First-principles data

r2SCAN+rVV10 predicts that Ti6CoN4 (Cmcm, orthorhombic) has a formation energy from the elements of -1.6 eV/atom.
r2SCAN predicts that BeGeN2 (Pna21) has a formation energy from the elements of -0.8 eV/atom.
r2SCAN predicts that tetragonal ZrOS (P4/nmm) has a formation energy from the elements of -2.8 eV/atom.
HSE06 gives HfNb2O7 (Pa-3) a formation energy from the elements of -3.0 eV/atom.
r2SCAN gives In5CuSe8 (P-42m, tetragonal) a formation energy from the elements of -0.7 eV/atom.
r2SCAN+U gives Ti2GdNaO6 (Pmc21, orthorhombic) a formation energy from the elements of -3.3 eV/atom.
r2SCAN predicts that GaZnCu2 (Fm-3m, cubic) has a formation energy from the elements of -0.1 eV/atom.
r2SCAN gives 2H-CoAgO2 a formation energy from the elements of -1.0 eV/atom.
r2SCAN gives GaMg3Sr (P21/m, monoclinic) a formation energy from the elements of -0.2 eV/atom.
r2SCAN+rVV10 gives BeZn3Se4 (I-42m, tetragonal) a formation energy from the elements of -0.8 eV/atom.
r2SCAN gives Ga6Fe6Y (Immm, orthorhombic) a formation energy from the elements of -0.3 eV/atom.
r2SCAN predicts that ZrY2O5 (Cmcm, orthorhombic) has a formation energy from the elements of -3.8 eV/atom.
r2SCAN gives PtRhMn6 (P4/mmm, tetragonal) a formation energy from the elements of -0.4 eV/atom.
HSE06 gives SmKS2 (R-3m, rhombohedral) a formation energy from the elements of -2.1 eV/atom.
r2SCAN+rVV10 predicts that Li2Tl2GeTe4 (Fmm2) has a formation energy from the elements of -0.5 eV/atom.
r2SCAN gives Au2TbSi2 (I4/mmm, tetragonal) a formation energy from the elements of -0.6 eV/atom.
In experiments on Sn2S3 (Pnma), the formation enthalpy is -263.6 kJ/mol (orthorhombic, 298 K). r2SCAN+rVV10 predicts that ottemannite Sn2S3 (Pnma, orthorhombic) has a formation energy from the elements of -0.5 eV/atom.
r2SCAN+rVV10 gives HgSH (P21/c, monoclinic) a formation energy from the elements of -0.1 eV/atom.
r2SCAN gives ordered Hf0.5Zr0.5W2 (F-43m, cubic) a formation energy from the elements of -0.2 eV/atom.
vdW-DF3-opt2 predicts that Ho2SCl2 (R-3m, rhombohedral) has a formation energy from the elements of -2.2 eV/atom.
HSE06 predicts that ScAuS2 (R-3m, rhombohedral) has a formation energy from the elements of -1.4 eV/atom.
r2SCAN gives In2BaTe2S2 (Cccm, orthorhombic) a formation energy from the elements of -1.1 eV/atom.
rev-vdW-DF2 predicts that Cs2AgZn2 (R-3m) has a formation energy from the elements of 0.0 eV/atom.
r2SCAN predicts that Sc4GeTe3 (P2/c, monoclinic) has a formation energy from the elements of -1.3 eV/atom.